First-principles data

We ran OFR2 on NiPb3Sr (I4mm, No. 107) (remark: doubtful: it includes the strain energy of another functional's geometry) and found that its E_f is -0.3 eV/atom.

When Sb substituting for Se in wurtzite MgSe (P63mc) (1 in 24) is calculated with AM05 (remark: doubtful: it includes the strain energy of another functional's geometry), the substitution energy is 3.5 eV.

When H2P2ZrO6 (P-3) is calculated with r2SCAN+D3(BJ), the computed VBM–CBM gap is 5.1 eV.

When the (110) face of Al3CoPd2 (P4/mmm, No. 123) (4.1 Å film) is calculated with PBEsol, the vacuum work function is 4.8 eV.

When TaNb2Mo9 (Immm) is calculated with PBEsol, the volume per atom is 16 Å3/atom.

We ran PET-OMat-S+D3(BJ) (machine-learned potential) on the (010) face of SrI2 (strontium iodide) (Pbca, No. 61) (7.6 Å film) and found that its surface energy σ is 0.2 J/m2.

When a neutral missing Al atom (v_Al) (site 1 of 4) in Al4In4P5Sb3 (Pm, No. 6) (64-atom cell, from the pure elements) is calculated with PET-OMat-S+D3(BJ) (machine-learned potential), the formation energy E_f is 2.6 eV.

When Sn-site Ca (Ca_Sn) in 4H-tin(IV) sulfide (P6_3mc, No. 186) (1 in 8) is calculated with r2SCAN-L (remark: doubtful: it includes the strain energy of another functional's geometry), the substitution energy is -0.1 eV.